Simulation summary

compound & case & functional & remark & result \\
\hline
reaction WF$_5$(OH)(g) + e⁻ → WF$_5$(g) + OH⁻(g) & - & ωB97M-V//ωB97X-D3(BJ) & not checked against measurements & reaction threshold energy from thermochemistry at 0 K 2.29 eV \\
amorphous Ga-Zn-O with Ga:Zn = 5:1 & Ga atom (neighbours O at 1.82, 1.88 and 1.90 Å; H at 1.55 Å; nearest metal Ga at 2.96 Å; 1.55 Å from the defect) at an O vacancy holding one H (charge 0; as H on metal; the missing O was bonded to 3 Ga; nearest metals Ga at 1.7 Å, Ga at 1.8 Å, Ga at 2.0 Å, Ga at 3.2 Å and Ga at 3.5 Å) & LAK on r2SCAN geometries & not checked against measurements; a learned potential made the glass; the isotropic part lacks core polarization; this form is never the stable one in HSE06 & Ga-69 isotropic HFCC 114 MHz; smallest-magnitude principal value of the ⁶⁹Ga hyperfine tensor 95.0 MHz; intermediate-magnitude principal value of the ⁶⁹Ga hyperfine tensor 102 MHz; largest-magnitude principal component of the gallium-69 hyperfine interaction 146 MHz \\